Computed values

Li3N in Pm-3m (-1.5% uniaxial strain along [001]) was studied in PBEsol, where its density equals 1.022 g/cm3, its average nearest-neighbour interatomic distance equals 1.914 Å, its distance from lithium to the closest atom in its first coordination shell equals 1.899 Å, its distance from Li to its farthest first-shell neighbor equals 1.930 Å and its average Poisson strain equals 0.075 %. Experiment gives unstrained Li3N (phase not stated) a density of 1.27 g/cm³ (hexagonal). Within HSE06, Au1 N1 Ni1 Sr2 in P4/mmm is found to have a theoretical band-gap energy of 0.00 eV. Within r²SCAN, ZnTe in P63/mmc is found to have a N(E) within ~0.4 eV of EF of 0.324 states/eV per atom. Within r2SCAN+SOC, Cu2Au2Ag in C2/c is found to have a N(E) within ~0.2 eV of EF of 0.265 states/eV per atom. FeGa2Si in P63/mmc was studied in PBEsol, where its volume equals 13.4 Å³ per atom. Within SevenNet-l3i5 (machine-learned potential), Ir1 Ta2 W1 in Fm-3m is found to have a heat of formation of -0.34 eV atom⁻¹. Within optB86b-vdW, Al4 Ga1 In1 Pd4 in C2/m (under uniaxial strain of -2% in the [001] direction) is found to have a theoretical band-gap energy of 0.00 eV. Within r²SCAN, Ge2 La1 Ru2 Zn1 in P4mm (with the lattice vectors of MgLaRu2Ge2) is found to have an average nearest-neighbour interatomic distance of 2.601 Å and a mean Zn-site bond distance (CN = 10) of 2.981 Å. Heusler HfPd2Al was studied in M06-SX, where its N(E) within ~0.4 eV of EF equals 0.388 states/eV per atom. Within PET-OMAD-S (machine-learned potential), Ba2 Cd1 Ga6 Mg1 in C222 is found to have a transverse wave speed cT in a polycrystalline solid of 2.070 km/s and a θD from the mean sound velocity of 240.7 K. Within PBEsol, Hf1 Pd10 Ta1 in C2/m is found to have a volume of 15.0 Å³ per atom. CaCu2Sn2 in C2/m (-1% uniaxial strain along [001]) was studied in MACE-MPA-0 (machine-learned potential) (remark: without LO-TO splitting), where its maximum zone-center phonon frequency (no LO-TO splitting) equals 198 cm^-1. Cs2AgSb in Cmcm was studied in r²SCAN, where its volume equals 42.5 Å³ per atom. Within LDA, Al2 Mg2 S3 Te2 in P-3m1 (-2.4% isotropic strain within the (0001) plane) is found to have a theoretical direct band gap of 2.702 eV. Ag2 O5 Sc2 Se2 Sr3 in I4/mmm was studied in r²SCAN (remark: without LO-TO splitting), where its maximum zone-center phonon frequency (no LO-TO splitting) equals 755 cm^-1. Cl1 La1 O4 Sb2 in P4/mmm was studied in mBJ, where its harmonic mean of the directional hole effective masses equals 0.887 m0. Au1 Nb1 Ti1 in P4/nmm was studied in HSE06, where its volume equals 17.1 Å³ per atom. Mn1 Ni1 Pd1 Se6 in P312 was studied in rev-vdW-DF2 (remark: not the ground state), where its N(E) within ~0.2 eV of EF equals 0.452 states/eV per atom, its spin polarisation of the electronic states near the Fermi level equals -7.34 % and its maximum site-projected spin moment equals 2.747 μB. Within PET-OMAD-S (machine-learned potential), TaMn in Pm-3m is found to have a Voigt–Reuss–Hill shear modulus of 100.1 GPa, a VRH Young's modulus of 263.1 GPa, a second-order elastic constant C11 of 439.7 GPa, a second-order elastic constant C12 of 135.0 GPa, a second-order elastic constant C44 of 75.06 GPa and an isotropic Poisson ratio (VRH) of 0.315. BeZnTe2 in R3m (+1.5% biaxial strain in the (0001) plane) was studied in DD-PBE0, where its theoretical direct band gap equals 2.680 eV. Within optB88-vdW, Ga1 Tl2 Zr1 in I4/mmm (remark: without LO-TO splitting) is found to have a maximum zone-center phonon frequency (no LO-TO splitting) of 142 cm^-1. GeSi6C in P-42m (on the lattice of SnSi6C) was studied in LDA, where its N(E) within ~0.2 eV of EF equals 0.070 states/eV per atom. In1 N6 Sc2 Y3 in P3m1 was studied in PBEsol, where its lowest zone-center optical phonon frequency (negative if imaginary) equals 76.42 cm^-1. Sc2 Se1 Te1 in P6_3/mmc was studied in SCAN, where its N(E) within ~0.2 eV of EF equals 0.394 states/eV per atom.